1. GeSnO4 (space group Cmmm), neutral Ge-on-Sn antisite, 24-atom cell: r2SCAN meta-GGA average displacement of first-nearest-neighbor atoms away from the defect site -0.103 angstrom, largest host-atom relaxation distance 0.133 angstrom
2. Zr3Ge3N8 (space group C2), neutral Ge-site vacancy (site 2 of 2), 28 atoms per supercell: DFT (PBE) computed largest energy gap near the Fermi level 0.955 eV, computed E_LUMO − E_HOMO 0.402 eV
3. ordered Sb2Se1.5Te1.5 (space group Pmn21): PET-MAD-S 1.6+D3(BJ) (machine-learned potential) formation enthalpy -0.19 eV per atom
4. Cd2V2O7 (space group C2/m), (110) facet, 5.4 Å thick layer: rSCAN (remark: doubtful: it includes the strain energy of another functional's geometry) γ_surf 0.56 J m⁻²
5. LiRuGa4 (space group P4/mmm), neutral Li-site vacancy, 24 atoms per supercell: DFT-LDA density of states within about 0.4 eV of the Fermi energy 0.391 states/eV per atom
6. ordered In0.5Ga0.5S (space group R3m), nanosheet, 1L nanosheet: PET-OMAD-S+D3(BJ) (machine-learned potential) formation enthalpy -0.55 eV per atom
7. L12 PtAu3: PET-OMAD-S (machine-learned potential) bulk modulus K 187 GPa
8. Y3TaO7 (space group Cmcm): HSE06 hybrid DFT computed band gap 5.03 eV
9. Mg6SiSnGe (space group Imm2), (100) facet, 4.6 Å thick layer: DFT (PBE) ionization potential 3.81 eV
10. Sc2PBrCl2 (space group P4/mmm): PBE+rVV10L (remark: doubtful) density of states within about 0.4 eV of the Fermi energy 0.325 states/eV per atom
11. TaNb2CN2 (space group Immm), substitutional Hf impurity at the Nb site, 10% Hf substitution: DFT (PBE) a 3.145 angstrom, b-axis lattice constant 4.445 angstrom, lattice constant c 9.485 angstrom, mean distance between the dopant and its 6 nearest neighbours 2.225 angstrom, relative change in volume per atom 0.670 %
12. VGe3 (space group Pm-3n), neutral vanadium-site vacancy, 32 atoms per supercell: DFT (PBEsol) average displacement of first-nearest-neighbor atoms away from the defect site 0.013 angstrom, largest host-atom relaxation distance 0.016 angstrom
13. ordered ZnS0.5Se0.5 (space group R3m), neutral S-site vacancy, 28-atom supercell, referenced to the pure elements: DFT (PBEsol) formation enthalpy 3.68 eV
14. VTaC2 (space group R-3m), substitutional W impurity at the vanadium site, 14.3% W substitution: PBE+rVV10L density of states within about 0.4 eV of the Fermi energy 0.406 states/eV per atom
15. NaLiSbNbO6 (space group R3), substitutional Ti impurity at the Sb site, site fraction 1/4: DFT (PBE) a 5.371 angstrom, lattice constant c 13.82 angstrom, mean distance between the dopant and its 6 nearest neighbours 1.994 angstrom, relative change in volume per atom 0.188 %
16. TaWMo (space group Fmm2), (100) facet, 6.4 Å thick layer: r2SCAN meta-GGA density of states within about 0.2 eV of the Fermi energy 1.222 states/eV per atom
17. Pb2SnS3 (space group P21/m), (010) facet, 6.3 Å thick layer: TPSS (remark: doubtful: it includes the strain energy of another functional's geometry) γ_surf 0.41 J m⁻²
18. AuCu3Sn4 (space group C2/m), (010) facet, 4.3 Å thick layer: DFT-LDA density of states within about 0.2 eV of the Fermi energy 0.394 states/eV per atom
19. MgZn5O6 (space group P3m1): DFT (PBE) computed largest energy gap near the Fermi level 0.860 eV, computed E_LUMO − E_HOMO 0.860 eV
20. In2AsP (space group P3m1), (11-20) surface, 6.3 Å film: DFT (PBEsol) ionization potential 5.37 eV
21. RuNi (space group R-3m): DFT (PBEsol) average volume per atom 12.0 Å³ per atom
22. Ru3Rh (space group Pm-3m): r2SCAN meta-GGA density of states within about 0.4 eV of the Fermi energy 0.992 states/eV per atom, shear modulus (VRH average) 215.4 GPa, Young's modulus E in the Hill approximation 528.5 GPa, highest zone-center phonon frequency of the computed cell 173.8 cm^-1, Poisson's ratio (Hill) 0.227, polycrystalline longitudinal elastic wave velocity v_l 7.006 km s⁻¹
23. MoRh (space group P-6m2), (11-20) facet, 4.1 Å thick layer: DFT (PBEsol) γ_surf 2.95 J m⁻²
24. α-Ta, (001) facet, 16.6 Å thick layer: DFT (PBEsol) density of states within about 0.2 eV of the Fermi energy 1.143 states/eV per atom
25. Ta4Co2N (space group Fd-3m), neutral C at an interstitial site, 28 atoms per supercell: DFT (PBE) largest host-atom relaxation distance 0.091 angstrom
26. CuAu-ordered In0.5Ga0.5Sb (space group P-4m2), neutral antisite Ga on the Sb sublattice, 32-atom supercell, referenced to the pure elements: WC (remark: doubtful: it includes the strain energy of another functional's geometry) formation enthalpy 0.82 eV
27. ordered HgS0.5Te0.5 (space group P3m1), (11-20) facet, 6.6 Å thick layer: DFT (PBEsol) computed band gap 1.17 eV
28. MnFeNi (space group P3m1), (11-20) facet, 6.1 Å thick layer: DFT-LDA (remark: doubtful: a missing or small moment may come from starting with too little spin, or none) density of states within about 0.2 eV of the Fermi energy 1.664 states/eV per atom
29. Li2NbBiO6 (space group R-3), (11-20) facet, 10.4 Å thick layer: DFT (PBEsol) γ_surf 1.02 J m⁻²
30. FeTeSe (space group Pmn21), (100) facet, 7.5 Å thick layer: MS2 (remark: doubtful: it includes the strain energy of another functional's geometry) γ_surf 1.18 J m⁻²
31. ordered MgS0.5Se0.5 (space group C2/m), (11-20) biaxial strain ε = -2.4% (a {110} plane of the underlying cubic structure): HSEsol computed largest energy gap near the Fermi level 2.714 eV, computed E_LUMO − E_HOMO 2.714 eV
32. BaSrTi2O6 (space group I4mm): DFT (PBE) average volume per atom 12.8 Å³ per atom